PBEsol predicts that orthorhombic Sr₃Pt₂Zn (Pnma) has a G of 19 GPa and a Young's modulus E of 50 GPa.
r2SCAN+rVV10 gives Na3LiTeO5 (P-1) a bulk modulus B0 of 67 GPa.
r2SCAN predicts that CoFeTi4S8 (P-1) has a G of 54 GPa and a Young's modulus E of 130 GPa.
r2SCAN gives the (2 2 1) face of monoclinic ordered BeSnSb₀.₁₂₅As₁.₅P₀.₃₇₅ (C2) (remark: may be polar) a surface energy σ of 0.87 J/m^2.
derived from a search for surface states (r2SCAN) predicts that tetragonal MgGeAs₂ (I4̄2d) (remark: may differ on a face or cut of like energy) has a semilocal Eg(surface)/Eg(bulk) of 72 %.
r2SCAN+rVV10 predicts that the (101̄0) face of hexagonal Th₅Ge₃ (P6₃/mcm) has a surface energy σ of 1.51 J/m^2.
HSE06 predicts that spinel-type HgAl₂Se₄ has a computed min. direct gap of 1.39 eV and a computed E_gap with SO coupling of 1.26 eV.
r2SCAN predicts that interstitial P in Sc3Ge2 (P4/mbm) (remark: in a cell of 20 atoms) has a single-atom phosphorus binding energy in the host of 1.88 eV and a volume change on inserting one P atom of 14.4 Å3.